Calculated properties

orthorhombic SrCaAgAu (Amm2, #38)
functional: r2SCAN
400–700 nm absorption cross section per volume of a sphere in water in the small-particle limit: 37 μm²/μm³
700–1350 nm absorption cross section per volume of a sphere in water in the small-particle limit: 7.7 μm²/μm³

SrCaPt2Ga4 (Amm2)
functional: r2SCAN
electronic density of states at the Fermi level N(EF): 0.40 per eV per atom

ScGaO3 (Pnma)
functional: r²SCAN shifted to the HSE06 gap
refractive index na at 589 nm: 2.09
RI at 589 nm (along b): 2.03
c-axis refractive index at 589 nm: 2.08

monoclinic SrMg3Zn2 (C2/m, #12)
functional: r2SCAN
zz component of the Sr electric-field-gradient tensor in its principal axis system: 1.86 ×10²¹ V/m²
EFG asymmetry parameter η at the Sr site: 0.61
magnitude of the Sr quadrupole coupling constant: 13.7 MHz
highest Sr NQR frequency: 2.22 MHz